At the r2SCAN+rVV10 level, adsorbed BrF3 on bare Cu(111) (coverage 1.14 per nm², reacted: split into Br (on Cu) and 3 × F (on Cu), 3 Br-F bonds opened) shows a nonlocal dispersion term of the adsorption energy of -0.39 eV.
According to r2SCAN meta-GGA, S substituting for Cu at the metastable form of the coincidence interface of Al-terminated θ-CuAl2(001) with N-terminated WC-type TaN(0001) (most stable site, one solute atom per 1.08 nm², matched at 3:15 surface cells, rotated by 15°, TaN strained by 0.1% and -3.7%) (remark: an idealized interface, with no sites tried inside the TaN; the clean interface may be only metastable; a lower structure may exist) has a shortest S-Cu distance from the solute of 2.24 Å, a shortest S-Al distance from the solute of 2.30 Å, a Bader charge of the S solute of -1.21 e and a Voronoi volume of the S solute of 18.7 Å³.
At the HSE06 ΔSCF on r2SCAN+rVV10 geometries level, a C atom (bonded to H, 2 C and Ru; one of 10 alike) of intact adsorbed RuCp2 on clean α-Al2O3(0001) (adsorbed at a surface density of 0.73 × 10¹⁴ per cm²) (remark: not checked against measurements) shows a core-level C 1s binding-energy shift (relative to C bonded to H, 2 C and Ru in gaseous RuCp2) of 0.23 eV.
At the ωB97M-V//ωB97X-D3(BJ) level, dissociative attachment of an electron to an isolated SiF4(py) molecule to give SiF3(py) and an atomic fluorine anion (py: pyridine) (remark: not checked against measurements) shows a thermochemical threshold energy at 0 K of 2.33 eV.
At the r2SCAN+rVV10//rev-vdW-DF2 level, the H-elimination step cyclo[CH(CH2CH3)CH2CH2CH2CH2]* → cyclo[C(CH2CH3)CH2CH2CH2CH2]* + H* on an Ru(0001) slab (remark: not checked against measurements) shows a reaction energy (each species adsorbed separately) of -0.06 eV.
At the transition-state theory on r2SCAN+rVV10 level, the reaction O-H* + Hf(NMe2)4 → O-Hf(NMe2)3* + HNMe2 (Hf(NMe2)4 = tetrakis(dimethylamido)hafnium) at a full inhibitor layer of butyl(dimethylamino)dimethylsilane (bound by SiMe2(nBu)(NMe2) + H* → SiC6H15* + C2H7N; 2.1 per nm²) on a-SiO2 with a surface OH coverage of 4.1 per nm² (supercell area 1.45 nm², p_gas = 10 Pa) (remark: not checked against measurements; from a constrained structure, not a true saddle; one patch of a glass that a learned potential made; the slab has a lower form; the true top may be higher; with estimated vibrations) shows a log10 of the net rate per site in s⁻¹, ignoring competing reactions (150 °C) of -8.1, a log10 of the net rate per site in s⁻¹, ignoring competing reactions (250 °C) of -7.6 and a log10 of the net rate per site in s⁻¹, ignoring competing reactions (350 °C) of -7.2.
At the PBE0-D3(BJ) level, gaseous TiF4(NH2Me) shows a Ti-F distance (centre to ligand) of 1.768 Å, a Ti-N distance (centre to ligand) of 2.284 Å, an intrinsic atomic orbital charge on the central Ti of 1.76 e and a Bader charge on the central Ti of 2.48 e.
According to r2SCAN+rVV10, the removal of one surface atom as InCl3(g) on bare InP(110) following chlorine adsorption, 5.4 × 10¹⁴ cm⁻² Cl added (1.47 nm² surface cell) (remark: not checked against measurements; a rebuilt layer, which a real surface needn't reach; an upper bound) has a removal energy (at the easiest site found, with any ligands taken from the surface) of 3.16 eV.
According to HSE06 hybrid DFT, a normal Si-Si linkage near the interface of Si-lattice-matched strained Si0.5Ge0.5(001) with SiO2 (1.6 Å into the Si0.5Ge0.5 from interface 1, total charge 0, reaction: Si-Si + HF → Si-F + H-Si) (remark: one path at one site in one model; the products have a lower arrangement; not checked against measurements) has an energy of the final state relative to the neutral site alone and HF in the gas of 0.18 eV.
According to r2SCAN+rVV10 with PBEsol's Born charges and ε∞, a (110) superlattice of rutile TiO2 and SiO2 (2 and 2 cation planes in turn, stress-free, space group Pmma, the ideal rutile cell's axes a ≤ b, single domain at 0 K and fixed strain) (remark: this method missed its lab check; functionals disagree on whether it's polar; undoped rutile TiO2 comes out much too soft) has a lowest principal static permittivity of 23.4, a middle principal static permittivity of 47.4 and a highest principal static permittivity of 404.
According to ωB97X-D3(BJ), gaseous WCl2(OH)⁻ (triplet, anion of: dichloro(hydroxo)tungsten) (remark: a ground state's spin is unsure) has a W-Cl distance (center to ligand) of 2.315 Å, a W-O distance of 1.899 Å, a Cl-W-Cl angle of 131 degrees and a Cl-W-O angle of 115 degrees.
According to DFT-LDA, Cd-substituted polar orthorhombic Hf0.5Zr0.5O2 with Cd on 6.25% of cation sites and 3.12% of the O sites vacant to compensate it (relaxed lattice parameters and positions (zero stress), one Hf15Zr15Cd2O62 SQS, no configurational averaging) (remark: not checked against measurements) has a Hill bulk modulus of 219 GPa and a Hill shear modulus of 98 GPa.
According to ωB97X-D3(BJ), gaseous CrF2⁺ (quartet, cation of: chromium difluoride) has a Cr-F distance (center to ligand) of 1.673 Å and a F-Cr-F angle of 133 degrees.
According to optB88-vdW//rev-vdW-DF2, SiN(C(CH3)(NCH3))(CH3) adsorbed on Si-terminated MnP-type RhSi(011) (axes b < a < c) (remark: the same calculation in rev-vdW-DF2 missed its lab check) has a formation energy (against CH4(g), NH3(g), SiH4(g) and H2(g)) of 1.88 eV.
According to PBEsol + Kubo-Greenwood, amorphous RuAl (melt-quenched, atoms at rest) (remark: the same calculation in r2SCAN missed its lab check on glasses; one sample is partly crystalline; a learned potential made the glass) has a residual resistivity of 199 μΩ cm.
At the DFT (PBEsol) level, a 3-atom nickel cluster supported on bare β-Mo2N(001) (energetically best arrangement flat on the substrate) shows a shortest Ni-Ni distance within the cluster of 2.44 Å, a shortest distance to a surface N atom of 1.79 Å, a net Bader charge on the cluster of -0.79 e, a net Hirshfeld spin moment on the cluster of 0.0 μB and an adhesion energy against the free cluster frozen in this shape (positive if bound) of 10.32 eV.